formula	symmetry	system	method	remark	result
S4TiZr	No. 59	-	r²SCAN	-	hole effective mass (harmonic mean over directions) 0.399 m₀
ZrNbW2N4	Pmm2	-0.5% biaxial strain in the (001) plane	GGA-PBEsol	-	electronic density of states near the Fermi level (within about 0.2 eV) 0.255 states/eV per atom; strain-induced change in total energy 1.180 meV atom⁻¹; average in-plane normal stress (+ tensile, − compressive) -3.382 GPa
O8Si2SnTi	No. 5	-	LDA	doubtful: the cells may differ in a second way, such as a distortion that only some of them made, so their differences needn't come from the stated change	mean atomic volume 18.5 Å³/atom
LiCuTa2O6	R3	-	r²SCAN	doubtful: it includes the strain energy of another functional's geometry	formation energy -2.57 eV per atom